First-principles data

Crystal & Case & Theory & Remark & Energy above the polar orthorhombic phase (Pca2_1) [meV per formula unit] \\
\hline
non-polar orthorhombic Hf$_{0.5}$Zr$_{0.5}$O$_2$ (space group Pbcn) co-doped with 3.12 cat.% Sc and 3.12 cat.% Ta & zero stress, one Hf$_{15}$Zr$_{15}$ScTaO$_{64}$ special quasirandom structure (SQS) & r2SCAN+rVV10 & not checked against measurements & 78.9 \\
HfO$_2$ in the tetragonal P42/nmc phase with 12.5% lanthanum and 12.5% tantalum substitution on the cation sublattice & zero stress, one Hf$_{24}$La$_4$Ta$_4$O$_{64}$ special quasirandom structure (SQS) & DFT-PBEsol & the same calculation in r2SCAN+rVV10 missed its lab check; the polar phase is strongly distorted; the tetragonal cell is distorted, and is tetragonal only on average & 0.7 \\
tetragonal (P42/nmc) Hf0.5Zr0.5O2 with Y on 6.25% of the cation sites and F on 3.12% of the anion sites & stress-free, one quasi-random Hf15Zr15Y2O62F2 cell & DFT-PBEsol & the same calculation in r2SCAN+rVV10 missed its lab check & 45.1 \\
tetragonal (P42/nmc) ZrO$_2$ doped with 9.38 at.% Ce (cation basis) & zero stress, one Zr$_{29}$Ce$_3$O$_{64}$ special quasirandom structure (SQS) & HSE06 on r2SCAN+rVV10 geometries & the same calculation in r2SCAN+rVV10 missed its lab check & 15.6 \\
ZrO$_2$:La,Ce (P21/c monoclinic), La on 12.5% and Ce on 6.25% of cation sites, compensating vacancies on 3.12% of O sites & zero stress, one Zr$_{26}$La$_4$Ce$_2$O$_{62}$ special quasirandom structure (SQS) & DFT (r2SCAN) & not checked against measurements; the polar phase is strongly distorted & 28.6 \\
tetragonal (P42/nmc) ZrO$_2$:Ta,N with Ta at a cation-site fraction of 3.12% and N at an anion-site fraction of 1.56% & zero stress, one Zr$_{31}$TaO$_{63}$N special quasirandom structure (SQS) & DFT-PBEsol & the same calculation in r2SCAN+rVV10 missed its lab check & 28.7 \\
tetragonal HfO$_2$ (P42/nmc) with Ce on 12.5% of cation sites in a layer-by-layer filling of adjacent cation planes normal to the polar phase's b axis & Hf$_{28}$Ce$_4$O$_{64}$ supercell, cell shape and volume relaxed to zero stress & HSE06 on r2SCAN+rVV10 geometries & the same calculation in r2SCAN+rVV10 missed its lab check & 50.9 \\
tetragonal (P42/nmc) HfO$_2$:Sc,F with Sc at a cation-site fraction of 6.25% and F at an anion-site fraction of 3.12% & zero stress, one Hf$_{30}$Sc$_2$O$_{62}$F$_2$ special quasirandom structure (SQS) & DFT (LDA) & the same calculation in r2SCAN+rVV10 missed its lab check & 67.4 \\
Fe-doped, O-deficient tetragonal HfO$_2$ (P42/nmc) with Fe on 6.25% of cation sites and compensating vacancies on 1.56% of O sites & zero stress, one Hf$_{30}$Fe$_2$O$_{63}$ special quasirandom structure (SQS) & r2SCAN+rVV10 & this method missed its lab check; the tetragonal cell is distorted, and is tetragonal only on average & 32.9 \\
antipolar Pbca polymorph of Hf$_{0.5}$Zr$_{0.5}$O$_2$ co-substituted with lanthanum (12.5% of metal sites) and germanium (6.25% of metal sites) and compensated by oxygen vacancies (3.12% of oxygen sites) & zero stress, one Hf$_{13}$Zr$_{13}$La$_4$Ge$_2$O$_{62}$ special quasirandom structure (SQS) & DFT (r2SCAN) & not checked against measurements & 7.2 \\
gadolinium and tantalum co-doped HfO$_2$, antipolar orthorhombic phase (Pbca), at 12.5% and 12.5% of cation sites, respectively & zero stress, one Hf$_{24}$Gd$_4$Ta$_4$O$_{64}$ special quasirandom structure (SQS) & DFT (r2SCAN) & not checked against measurements & -10.3 \\
lanthanum and niobium co-doped HfO$_2$, antipolar orthorhombic phase (Pbca), at 6.25% and 6.25% of cation sites, respectively & zero stress, one Hf$_{28}$La$_2$Nb$_2$O$_{64}$ special quasirandom structure (SQS) & DFT (r2SCAN) & not checked against measurements & -12.9 \\